Calculated properties

At the HSE level, interstitial Co in monoclinic HfO2 (P21/c) (charge +3, spin 1, about Ci symmetry, nucleus: O with 4 Hf at 2.15 to 2.27 Å, 2.58 Å from the atom with the most spin, mean of 2 alike) shows an isotropic ¹⁷O hyperfine coupling a of -8.47 MHz, an axial ¹⁷O hyperfine coupling b (A∥ = a + 2b) of -3.70 MHz, a net spin on the atom (in its Voronoi cell) of 0.037 electrons, a net s spin on the atom (in its PAW sphere) of 0.002 electrons and a net p spin on the atom (in its PAW sphere) of 0.033 electrons.
At the DD-PBE0 on HSE06 geometries level, Feᵢ in low quartz (silicon(IV) oxide) (charge +2, spin 2, about C1 symmetry, nucleus: O with 2 Si at 1.64 to 1.66 Å, 2.46 Å from the atom with the most spin) shows an isotropic ¹⁷O hyperfine coupling a of -5.12 MHz, an axial ¹⁷O hyperfine coupling b (A∥ = a + 2b) of -1.45 MHz, a quadrupole coupling eQVzz/h of ¹⁷O of -4.99 MHz and a net spin on the atom (in its Voronoi cell) of 0.021 electrons.
At the HSE level, In_Al in alpha-aluminum(III) oxide (R3̄c) (charge -1, spin 1/2, about C3 symmetry, nucleus: O with 4 Al at 1.86 to 1.99 Å, 3.12 Å from the atom with the most spin, mean of 3 alike) (remark: this charge is never the stable one) shows an isotropic ¹⁷O hyperfine coupling a of -28.5 MHz, an axial ¹⁷O hyperfine coupling b (A∥ = a + 2b) of -1.90 MHz, a quadrupole coupling eQVzz/h of ¹⁷O of 2.25 MHz, a field-gradient asymmetry η of 0.39, a net spin on the atom (in its Voronoi cell) of 0.028 electrons and a net s spin on the atom (in its PAW sphere) of 0.003 electrons.
According to PBEsol on HSE06 geometries, Au_Zn in ZnO (zinc monoxide) (charge 0, spin 1/2, about Cs symmetry, nucleus: O with 4 Zn at 1.98 Å, 3.23 Å from the atom with the most spin) (remark: rough, as it's sensitive to the k-mesh) has an isotropic ¹⁷O hyperfine coupling a of -12.4 MHz and an axial ¹⁷O hyperfine coupling b (A∥ = a + 2b) of -1.05 MHz.